Calculated properties

cubic TiCoRhGe (F4̄3m, no. 216) / DFT-r2SCAN / magnetisation 0.43 T / spin polarisation at Fermi level 100 %
trigonal Rb₃PuV₂O₈ (P3̄m1, no. 164) / r2SCAN+U / magnetisation 0.23 T
monoclinic V₂NiPd₈ (C2/m, no. 12) / DFT-r2SCAN / magnetisation 0.18 T / spin polarisation at Fermi level 35 %
tetragonal Tl₂VCl₆ (I4/mmm, no. 139) / r2SCAN+U+rVV10 / magnetisation 0.052 T